Formula & Symmetry & System & Functional & Remark & Ionization energy [eV] \\
\hline
BN & - & C_N in a sheet, x_C = 6.25% & HSE06@PBE & - & 6.35 \\
Cd3MgO8Sn4 & - & isolated sheet & r²SCAN & doubtful & 5.64 \\
InO4ScZn(11-20) surface & #160 & 8.5 Å slab & GGA-PBE & - & 5.12 \\
AlGa3N4(11-20) surface & #156 & 7.9 Å slab & GGA-PBEsol & - & 5.80 \\
As2Ga2In3P3(11-20) surface & #160 & 8.2 Å slab & PBE+D3 & - & 5.17 \\
Cs2NiF6 & Fm-3m & (110) surface, 6.2 Å film & GGA-PBEsol & - & 7.34 \\
Mo2S3Se & #11 & isolated sheet, 2-layer slab & PBE+D3(BJ) & - & 5.66 \\
La4S5O & Cm & (010) surface, 6.4 Å film & PBE+D3(BJ) & - & 4.44 \\